Computed values

Si(NH$_2$)$_2$(OH)-NHSiH$_3$ + H$_3$PO$_4$ reaction in water (Si–N bond breaking, silicon nitride cluster model), 4 additional explicit H₂O, etchant at 1 mol L⁻¹, associative reaction path
functional: ωB97M-V/SMD//B3LYP-D4
remark: this method missed its lab check; the vibrations don't confirm a saddle
ΔE‡_el (separated reactants → TS1, Si-O bond formation): -69.9 kJ mol⁻¹

aqueous reaction in which the HO$_2$⁻ anion oxidizes the germanium–tin bond of the GeSn model cluster GeF$_3$-SnH$_3$, explicit solvation by 3 extra waters, 1 molar etchant, oxidation in more than one elementary step
functional: ωB97M-V/SMD//B3LYP-D4
remark: this method missed its lab check; no saddle was found, so a constrained structure stands in for it
ΔE‡_el (separated reactants → TS1, Ge-O bond formation): 5.0 kJ mol⁻¹
TS2 electronic energy referenced to the free reactants (Ge-O bond-forming step): -40.6 kJ mol⁻¹